DFT results

Formula	Symmetry	Method	Remark	Formation energy [eV per atom]
AgAuC4P4	No. 13	r2SCAN meta-GGA	doubtful: it includes the strain energy of another functional's geometry	1.25
La3Au3Sb4	I-43d	DFT (PBEsol)	-	-0.99
thallium chromium fluoride Tl2CrF6	No. 164	r2SCAN meta-GGA	-	-2.48
calcium lead tin oxide CaPbSn2O6	No. 25	DFT-LDA	doubtful: it includes the strain energy of another functional's geometry	-2.02
MoTaAsP	No. 44	RPA@r²SCAN	-	-0.64
In6P4SbAs	C222	vdW-DF-C09	-	-0.13
SnGeC4	P-3m1	r2SCAN meta-GGA	-	0.70
C2H4Sb4	No. 9	r²SCAN+D3(BJ)	-	0.17
Au3Sn	Pmmn	MACE-MPA-0 (machine-learned potential)	-	-0.06
vanadium nickel silicide V6NiSi	No. 200	DFT (PBEsol)	-	-0.31
Ba2Ca2Ag4BiSb3	Cm	DFT (PBEsol)	-	-0.73
Au3TeO3F3	No. 146	PBEsol+D3(BJ)	doubtful: it includes the strain energy of another functional's geometry	-0.50